First-principles data

## low quartz (SiO2), C-for-Si substitution complexed with a C-for-Si substitution
r2SCAN meta-GGA results
remark: C_Si–C_Si(0) may not be converged; the host may rearrange around C_Si–C_Si(-1)
(1-/0) defect level above the top of the valence band: 5.05 eV

## orthorhombic potassium gallium hydride KGaH4 [Pnma], self-trapped hole (STH)
r2SCAN meta-GGA results
trapping energy E_trap: 1.75 eV
E_t − E_v: 4.42 eV
lattice distortion energy: 2.67 eV

## Ca4BiSbO [I4mm], (101) surface, ending in CaO over Ca, from the bulk band edges
r²SCAN+rVV10 results
ionization energy: 2.5 eV

## tetragonal lanthanum nickel carbide La2Ni5C3 [P4/mbm], (110) facet, outermost layer 2 Ni, subsurface La
r2SCAN meta-GGA results
work function φ: 3.9 eV

## hexagonal Ta4AlGeC2 [P-6m2], (10-10) facet, outermost layer Ge (out of Ta2Ge), subsurface 2 Ta (out of Ta2Al) and 2 C
r2SCAN meta-GGA results
work function φ: 3.8 eV

## cubic ruthenium zinc antimonide Ru9Zn7Sb8 [Fm-3m], Cu as a dilute alloying solute
r2SCAN meta-GGA results
remark: it replaces Ru; with a chemical potential of -0.12 eV for the replaced atom
dissolution energy from the elemental solute: -0.44 eV

## triclinic DyPSe3S [P-1]
r²SCAN+rVV10 results
ΔH_f: -1.0 eV/atom

## hexagonal YSc2Mg6 intermetallic [P6/mmm], (11-20) facet, outermost layer 3 Mg, subsurface YSc2
r2SCAN meta-GGA results
isotropic surface stress f (tensile positive): 1.1 N/m

## orthorhombic ScFe6Ga6 intermetallic [Immm], neutral Fe vacancy defect, Wyckoff position 8k (0.25, 0.25, 0.25), Fe-rich limit
r2SCAN meta-GGA results
formation energy: 1.9 eV

## hexagonal Bi2Si3O9 [P6_3/m], (10-10) facet, outermost layer 2 O, subsurface Bi2O2, Si, O, Si, O and 2 O, from the bulk band edges
HSE06 hybrid DFT results
ionization energy: 8.4 eV

## ZnMn3O7 [R-3], (01-15) surface, ending in O over O, Zn, O (out of MnO2), MnO (out of MnO2), Mn, O and MnO, from the bulk band edges
r²SCAN+U results
ionization energy: 7.7 eV

## sulvanite Cu3NbS4 [P-43m], F on S's site
r²SCAN with HSE06 band edges results
zero-phonon transition energy for hole capture by the q = 0 defect: 1.75 eV
relaxation energy for hole capture in charge state 0: 0.30 eV
mean phonon energy ħω for hole capture at q = 0: 29 meV
lower limit on the Huang–Rhys factor for hole capture by a center of charge 0: 10.4
classical nonradiative hole-trapping barrier (defect charge 0 before capture): 1.75 eV
PL peak position for radiative hole capture by the 0 charge state: 1.45 eV

## orthorhombic LaMgFe2Al7 intermetallic [Pbam], (100) facet, outermost layer Al, subsurface Mg
r2SCAN meta-GGA results
work function φ: 3.6 eV

## TaCoP [Pnma], neutral P vacancy, P-rich
r2SCAN meta-GGA results
E_f (unrelaxed): 3.47 eV
change in total magnetic moment: -3.5 μ_B

## trigonal Li2PoBr6 [P-31m]
r²SCAN+rVV10 results
mean atomic volume: 28 Å³/atom

## triclinic nickel oxide Ni9O10 [P-1], (1-11) facet, outermost layer O, subsurface Ni, O, Ni, O and Ni
r²SCAN+U results
site-projected magnetic moment of the outermost Ni atoms: 1.53 μ_B